Computed values

Calculations on an AgNbO3/La0.5Bi0.5ScO3 heterostructure, strained to PbHf0.75Ge0.25O3 (001) with a dielectric-dependent hybrid + SOC yield a valence band step from La0.5Bi0.5ScO3 to AgNbO3 of 0.0133 eV, a computed E_g(AgNbO3) of 2.20 eV and a computed E_g(La0.5Bi0.5ScO3) of 3.84 eV.
With a dielectric-dependent hybrid + SOC, we obtain for a β-AlIn0.5Ga0.5O3/β-Ga2O3 heterostructure, strained to β-Ga2O3 (010) (remark: this method failed a lab check: barrier for holes) a valence band step from β-Ga2O3 to β-AlIn0.5Ga0.5O3 of -0.0365 eV.